{"formula": "YGa₂Sn", "sg": "P4/mmm, No. 123", "xc": "r2SCAN", "field gradient Vzz (Y) [×10²¹ V/m²]": -2.16, "field gradient's asymmetry (Y)": 0.00, "field gradient Vzz (Ga) [×10²¹ V/m²]": 6.55, "field gradient's asymmetry (Ga)": 0.25, "quadrupole coupling size (Ga) [MHz]": 27.1, "highest NQR line (Ga) [MHz]": 13.7}
{"formula": "Ca₃PdN", "sg": "Pm3̄m, No. 221", "xc": "r2SCAN", "field gradient Vzz (Ca) [×10²¹ V/m²]": -10.6, "field gradient's asymmetry (Ca)": 0.00, "quadrupole coupling size (Ca) [MHz]": 10.5, "highest NQR line (Ca) [MHz]": 2.25, "field gradient Vzz (Pd) [×10²¹ V/m²]": 0.00, "field gradient Vzz (N) [×10²¹ V/m²]": 0.00}
{"formula": "Zr₃TcHg₂", "sg": "P4/mmm, No. 123", "xc": "r2SCAN", "field gradient Vzz (Tc) [×10²¹ V/m²]": 5.95, "field gradient's asymmetry (Tc)": 0.05, "quadrupole coupling size (Tc) [MHz]": 18.6, "highest NQR line (Tc) [MHz]": 3.09}
{"formula": "Cs₃Pu₃SbS₈", "sg": "R3̄m, No. 166", "xc": "r2SCAN+rVV10", "field gradient Vzz (Cs) [×10²¹ V/m²]": -14.3, "field gradient's asymmetry (Cs)": 0.47, "quadrupole coupling size (Cs) [MHz]": 1.19, "highest NQR line (Cs) [MHz]": 0.249, "field gradient Vzz (Sb) [×10²¹ V/m²]": -3.43, "field gradient's asymmetry (Sb)": 0.00}
{"formula": "CsCoPuSe₃", "sg": "Cmcm, No. 63", "xc": "r2SCAN+rVV10", "field gradient Vzz (Cs) [×10²¹ V/m²]": 5.28, "field gradient's asymmetry (Cs)": 0.83, "quadrupole coupling size (Cs) [MHz]": 0.438, "highest NQR line (Cs) [MHz]": 0.087, "field gradient Vzz (Co) [×10²¹ V/m²]": -1.52, "field gradient's asymmetry (Co)": 0.78}
{"formula": "BaMg₂F₇", "sg": "Cmmm, No. 65", "xc": "r2SCAN", "field gradient Vzz (Ba) [×10²¹ V/m²]": 12.3, "field gradient's asymmetry (Ba)": 0.43, "quadrupole coupling size (Ba) [MHz]": 70.1, "highest NQR line (Ba) [MHz]": 36.1, "field gradient Vzz (Mg) [×10²¹ V/m²]": 1.50, "field gradient's asymmetry (Mg)": 0.93}
{"formula": "Sr₂InSnSe₅", "sg": "Cmc2₁, No. 36", "xc": "r2SCAN+rVV10", "field gradient Vzz (In) [×10²¹ V/m²]": 8.48, "field gradient's asymmetry (In)": 0.73, "quadrupole coupling size (In) [MHz]": 158, "highest NQR line (In) [MHz]": 25.2, "field gradient Vzz (Sn) [×10²¹ V/m²]": -5.19, "field gradient's asymmetry (Sn)": 0.33}
{"formula": "Sr₅Pd₂Au₂", "sg": "Cmce, No. 64", "xc": "r2SCAN", "field gradient Vzz (Pd) [×10²¹ V/m²]": -6.52, "field gradient's asymmetry (Pd)": 0.32, "quadrupole coupling size (Pd) [MHz]": 104, "highest NQR line (Pd) [MHz]": 30.6}